{"compound": "CuY2S4", "space_group": "I4/mmm", "method": "SevenNet-0 (machine-learned potential)", "remark": "without LO-TO splitting", "highest optical phonon frequency at Γ [1/cm]": 443}
{"compound": "TiZrPb2O6", "space_group": "P4/mmm", "method": "DFT-PBEsol", "mh* (harmonic average over directions) [m0]": 0.432}
{"compound": "InGaSSe", "space_group": "P3m1", "system": "+3% biaxial strain in the (0001) plane, other dimensions held", "method": "GLLB-SC", "mh* (harmonic average over directions) [m0]": 0.304}
{"compound": "Y5Pb3", "space_group": "P63/mcm", "system": "+3% biaxial strain in the (10-10) plane", "method": "DFT (LDA)", "electronic DOS in a window of about ±0.4 eV centered on the Fermi energy [states/eV per atom]": 0.703}